DFT results

ordered InAl0.5Ga0.5S3 (#1) by PBEsol+D3(BJ) (remark: doubtful) => hole mass (harmonic mean over directions) 0.553 m_e
CaB2C2 (Pnnm) by LDA => bulk modulus 135 GPa
LiTiRuBi (#216), using the LiTiRuSb cell parameters by HSE06 => calculated band gap 1.57 eV
Zr3Ti3Si2P (#189) by r2SCAN (remark: doubtful) => resistivity from phonons at 300 K (in the basal plane) 83.03 μΩ cm, resistivity from phonons at 300 K (along c) 17.55 μΩ cm, electron-phonon coupling constant λ 0.165, electrons' mean free path at 300 K 9.296 nm